DFT results

At the r2SCAN+rVV10 level, CsLuSe2 in R-3m shows a specific heat at constant volume at 298 K of 0.209 J g⁻¹ K⁻¹.
At the r²SCAN level, CdPt3O6 in Cmmm shows a specific heat at constant volume at 298 K of 0.231 J g⁻¹ K⁻¹.
At the r2SCAN+rVV10 level, the strontium aluminum arsenide Sr₃AlAs₃ in Cmce, orthorhombic shows a specific heat at constant volume at 298 K of 0.322 J g⁻¹ K⁻¹.
According to r²SCAN, the rubidium gold oxide RbAuO in I4/mmm, tetragonal has a specific heat at constant volume at 298 K of 0.223 J g⁻¹ K⁻¹.
According to r²SCAN, the magnesium zinc oxide Mg₂ZnO₃ in Cmc2₁, orthorhombic has a specific heat at constant volume at 298 K of 0.690 J g⁻¹ K⁻¹.
At the r2SCAN+rVV10 level, the bismuth gold oxide BiAuO₂ in P2₁/m, monoclinic shows a specific heat at constant volume at 298 K of 0.194 J g⁻¹ K⁻¹.
According to r²SCAN, ordered Ba₀.₂₅Sr₀.₇₅O in Pm3̄m, cubic has a specific heat at constant volume at 298 K of 0.392 J g⁻¹ K⁻¹.
At the r²SCAN level, the sodium titanium arsenide Na₈TiAs₄ in Fd3̄m, cubic shows a specific heat at constant volume at 298 K of 0.580 J g⁻¹ K⁻¹.
According to r²SCAN, TiMgTeO₆ in P3̄1c, trigonal has a specific heat at constant volume at 298 K of 0.545 J g⁻¹ K⁻¹.
According to r2SCAN+U, V₂FeAg₂KO₈ in P3̄, trigonal has a specific heat at constant volume at 298 K of 0.509 J g⁻¹ K⁻¹.
At the r2SCAN+U level, the zinc nickel aluminum oxide ZnNiAl₄O₈ in R3m, rhombohedral shows a specific heat at constant volume at 298 K of 0.657 J g⁻¹ K⁻¹.
At the r²SCAN level, PbSb2O6-type SrSb₂O₆ shows a specific heat at constant volume at 298 K of 0.389 J g⁻¹ K⁻¹.
According to r²SCAN, the barium vanadium fluoride BaVF₇ in P2₁/m, monoclinic has a specific heat at constant volume at 298 K of 0.570 J g⁻¹ K⁻¹.
At the r2SCAN+rVV10 level, Rb₆O₂Se in P31m, trigonal shows a specific heat at constant volume at 298 K of 0.347 J g⁻¹ K⁻¹.
According to r²SCAN, the zinc indium chromium sulfide Zn₂InCr₃S₈ in R3̄m, rhombohedral has a specific heat at constant volume at 298 K of 0.472 J g⁻¹ K⁻¹.
At the r²SCAN level, the barium zinc fluoride Ba₂Zn₇F₁₈ in P1̄, triclinic shows a specific heat at constant volume at 298 K of 0.549 J g⁻¹ K⁻¹.
According to r2SCAN+rVV10, defect chalcopyrite CdGa2Te4 in I-4 has a specific heat at constant volume at 298 K of 0.221 J g⁻¹ K⁻¹.
At the r²SCAN level, half-Heusler SnNiTi shows a specific heat at constant volume at 298 K of 0.306 J g⁻¹ K⁻¹.
According to r2SCAN+rVV10, LaBiSe3 in P21/m has a specific heat at constant volume at 298 K of 0.208 J g⁻¹ K⁻¹.
According to r2SCAN+rVV10, BaSn₂O₄H₂ in P2₁/m, monoclinic has a specific heat at constant volume at 298 K of 0.367 J g⁻¹ K⁻¹.
At the r²SCAN level, KAlSiO4 in P31c shows a specific heat at constant volume at 298 K of 0.745 J g⁻¹ K⁻¹.
At the r²SCAN level, litidionite (CuNaKSi₄O₁₀) shows a specific heat at constant volume at 298 K of 0.712 J g⁻¹ K⁻¹.
According to r2SCAN+rVV10, BaMg2Se3 in Immm has a specific heat at constant volume at 298 K of 0.335 J g⁻¹ K⁻¹.
According to r²SCAN, the rubidium lithium sulfide RbLiS in P4/nmm, tetragonal has a specific heat at constant volume at 298 K of 0.551 J g⁻¹ K⁻¹.
According to r2SCAN+rVV10, CaSnSe3 in R-3 has a specific heat at constant volume at 298 K of 0.302 J g⁻¹ K⁻¹.
At the r²SCAN level, NaLi2AsO4 in Pmn21 shows a specific heat at constant volume at 298 K of 0.826 J g⁻¹ K⁻¹.
According to r2SCAN+rVV10, Rb₆H₅Cl in C2/m, monoclinic has a specific heat at constant volume at 298 K of 0.440 J g⁻¹ K⁻¹.
According to r²SCAN, Rb3TlIn2O6 in C2/m has a specific heat at constant volume at 298 K of 0.333 J g⁻¹ K⁻¹.
According to r²SCAN, Ca₄N₂S in Cmcm, orthorhombic has a specific heat at constant volume at 298 K of 0.695 J g⁻¹ K⁻¹.
At the r²SCAN level, Nd₂O₂S in P3̄m1, trigonal shows a specific heat at constant volume at 298 K of 0.305 J g⁻¹ K⁻¹.
According to r2SCAN+rVV10, ordered Hf₀.₅Zr₀.₅S₃ in Pm, monoclinic has a specific heat at constant volume at 298 K of 0.381 J g⁻¹ K⁻¹.
According to r²SCAN, baddeleyite-type TiO₂ in P2₁/c, monoclinic has a specific heat at constant volume at 298 K of 0.668 J g⁻¹ K⁻¹.